Calculated properties

Compound & Space group & Theory & Result \\
\hline
KFe(SO$_5$)(SO$_4$) & P2$_1$/m & r²SCAN+U & mean atomic volume 14.1 Å³/atom \\
Mg$_2$Ag$_2$Au & C2/m & r2SCAN & density of states at the Fermi level with spin-orbit coupling 0.27 per eV per atom \\
NaAg$_5$F$_8$ & C2 & r²SCAN shifted to the HSE06 gap & refractive index (589 nm, 3° from c) 3.07; refractive index n for 589 nm light polarised nearly normal to the b–c plane 0.88; refractive index along the b axis at 589 nm 2.78 \\
HfPd & Cmcm & r2SCAN & CIELAB lightness 78; a* (CIELAB colour) -1; CIELAB b* 8; CIELAB chroma C* 8 \\
Sr2MgAg2 & C2/m & r2SCAN & stiffness matrix element C$_{11}$ 32.0 GPa; stiffness matrix element C$_{12}$ 30.2 GPa; stiffness matrix element C$_{13}$ 22.6 GPa; stiffness matrix element C$_{22}$ 47.7 GPa; stiffness matrix element C$_{23}$ 23.5 GPa; stiffness matrix element C$_{33}$ 49.7 GPa \\
Ba$_3$CaFe$_2$O$_9$ & P6$_3$/mmc & HSE06 & calculated smallest direct gap 2.88 eV \\
C$_5$H$_8$N$_{10}$ & P2$_1$ & r²SCAN+rVV10 & modulus of elasticity in shear 5.3 GPa; elastic modulus (E) 14.4 GPa; Poisson's coefficient ν 0.35; volumetric mass density 1.53 g/cm^3; bulk modulus B 14.8 GPa; universal anisotropy index (5G_V/G$_R$ + K$_V$/K$_R$ − 6) 2.1 \\
Y$_6$IO$_{12}$ & R$\bar{3}$ & r2SCAN & mean Bader atomic volume of yttrium 12.5 Å³; mean Bader atomic volume of iodine 11.3 Å³; mean Bader atomic volume of oxygen 14.6 Å³ \\